Crystal; Symmetry; Functional; Remark; Formation energy [eV/atom]
titanium dicarbide (TiC₂); P6/mmm, no. 191; PBE; doubtful: it includes the strain energy of another functional's geometry; 0.49
ZrVC₂ (zirconium vanadium carbide); R3̄m, no. 166; PBEsol; -; -0.63
InBNAs; R3m, no. 160; LAK; doubtful: it includes the strain energy of another functional's geometry; 0.02
KBiS2; R-3m; r2SCAN+rVV10; doubtful: it includes the strain energy of another functional's geometry; -1.00